Task: estimate the DFT-PBEsol result for Na2Pb2S3 [C2/m, no. 12].
Answer: volume 28.3 Å³ per atom

Q: What does DFT (LDA) give for Sb substituting for Sn in Fe6SnSi [P4/mmm] (1 in 4) (remark: doubtful: it includes the strain energy of another functional's geometry)?
A: The substitution energy is -0.04 eV.

Q: What does r2SCAN+rVV10 give for the (10-10) MgPb2S2Se surface [P-3m1, no. 164] (14.0 Å thick layer)?
A: The electron affinity is 4.02 eV.

Q: What does HISS give for tin incorporated on the indium sublattice (Sn(In)) in Co4InSe8 [F-43m, no. 216] (1-in-4 replacement)?
A: The density of states within about 0.4 eV of the Fermi level is 0.256 states/eV per atom.

Task: estimate the vdW-DF-C09 result for the (001) Fe4Pd2Pt3 surface [C2/m, no. 12] (23.0 Å thick layer).
Answer: density of states within about 0.2 eV of the Fermi level 0.850 states/eV per atom, spin polarisation near the Fermi level -65.01 % and largest spin moment on one atom 3.214 μB

Task: estimate the DFT-HSE06 result for the (11-20) surface of RbRuF6 [R-3m] (7.8 Å film).
Answer: largest spin moment on one atom 1.877 μB

Task: estimate the DFT-HSE06 result for Ge3NiSr [I4mm, no. 107].
Answer: calculated band gap 0.00 eV

Q: What does HSE12s give for a two-dimensional crystal of AsP3 (remark: doubtful)?
A: The electron affinity is 3.76 eV.

Q: What does r2SCAN+rVV10 give for AgIn2Ni [Imm2, no. 44]?
A: The energy of formation is -0.06 eV per atom.

Task: estimate the TM result for MoN2WZr [Cc, no. 9] (remark: doubtful: it includes the strain energy of another functional's geometry).
Answer: energy of formation -0.71 eV per atom

Q: What does DFT-HSE06 give for the (100) CoMoNi2Si5 surface [Imm2, no. 44] (7.6 Å thick layer)?
A: The work function is 4.45 eV.

Q: What does PET-OMAD-S (machine-learned potential) give for Pb7S3Se4 [C2/m]?
A: The volume is 27.2 Å³ per atom.

Task: estimate the DFT-r2SCAN result for barium incorporated on the potassium sublattice (Ba(K)) (12-fold site) in glaserite-type K3O8ScV2 (11.1% Ba-doped).
Answer: net spin moment of the cell 0.996 μB and largest spin moment on one atom 0.119 μB

Q: What does DFT-HSE06 give for the (11-20) Al3As2GaSb2 surface [P3m1, no. 156] (4.2 Å thick layer)?
A: The ionization potential is 5.86 eV.

Q: What does HSE12 give for a (10-10)-oriented film of NiZn3Zr2 (~9 Å thick, indexed on the ordered crystal's axes, outermost Zn replaced by Hg) (remark: doubtful)?
A: The work function is 3.76 eV.

Q: What does TM give for the (100) Co2Sc2Si surface [Immm, no. 71] (3.8 Å thick layer)?
A: The density of states within about 0.2 eV of the Fermi level is 0.847 states/eV per atom.

Task: estimate the PET-MAD-S 1.6 (machine-learned potential) result for CuLa3Pt [C2/m, no. 12].
Answer: energy of formation -0.57 eV per atom

Q: What does DFT-HSE06 give for a neutral N vacancy (7-fold site) in Zr2TiNbN4 [P-6m2] (72-atom cell)?
A: The density of states within about 0.4 eV of the Fermi level is 0.278 states/eV per atom.

Q: What does DFT-HSE06 give for the (010) Fe4GaZn surface [C2/m, no. 12] (4.0 Å thick layer)?
A: The work function is 4.50 eV.

Q: What does DFT-PBEsol give for Ga2RhSc3 [P4/mmm, no. 123]?
A: The volume is 17.5 Å³ per atom.

Q: What does DFT-PBEsol give for Ti2TaAl3 [Cmmm] (remark: without LO-TO splitting)?
A: The top optical phonon is 321 cm⁻¹.

Q: What does SOGGA give for Cr3Mn2V3 [Pmmm, no. 47]?
A: The density of states within about 0.4 eV of the Fermi level is 0.636 states/eV per atom.

Q: What does DFT-HSE06 give for Cd3Se4Sn [P4/mmm, no. 123]?
A: The density of states within about 0.4 eV of the Fermi level is 0.098 states/eV per atom.

Task: estimate the DFT-PBEsol result for B2C2FeMn3 [Pm, no. 6].
Answer: volume 7.7 Å³ per atom

Q: What does MS-PBEl give for HfPo [P63/mmc]?
A: The calculated band gap is 0.00 eV.

Task: estimate the DFT-HSE06 result for Fe5Si [Cmmm, no. 65].
Answer: net moment 2.19 μB per atom

Task: estimate the DFT-r2SCAN result for a neutral indium vacancy (V(In)) (next to 1 In, 2 S and 1 Se) in a sheet of In2SSe (32-atom cell, chemical potentials of the pure elements).
Answer: defect formation energy 3.13 eV

Q: What does DFT-r2SCAN give for Sc8Au6InSn [C2/m]?
A: The density is 9.097 g/cm³, the mean distance to the nearest neighbour is 2.862 Å, the lattice constant a is 16.07 Å, the lattice constant b is 4.832 Å, the lattice constant c is 8.493 Å and the β of the conventional cell is 100.8 °.

Task: estimate the rev-vdW-DF2 result for a neutral antimony-on-palladium antisite defect (Sb(Pd)) (site 2 of 3) in Pd4Sb4Sr3 [Pmmm, no. 47] (supercell size: 33 atoms).
Answer: density of states within about 0.4 eV of the Fermi level 0.388 states/eV per atom

Task: estimate the DFT-HSE06 result for P substituting for O (site 2 of 3) in NaLi2AsO4 [Pmn21] (1 in 16).
Answer: substitution energy 5.51 eV

Task: estimate the DFT-PBEsol result for a (010)-oriented film of CNb2 (ca. 8 Å thick).
Answer: lattice constant a 4.949 Å, lattice constant b 10.87 Å, mean distance to the nearest neighbour 2.112 Å and height between the outermost atoms 6.118 Å

Task: estimate the r2SCAN+SOC result for titanium incorporated on the niobium sublattice (Ti(Nb)) (next to 12 Nb, 1 Pd and 1 W) in Nb6PdW [I4/mmm, no. 139] (1-in-24 replacement) (remark: doubtful: it includes the strain energy of another functional's geometry).
Answer: substitution energy -0.05 eV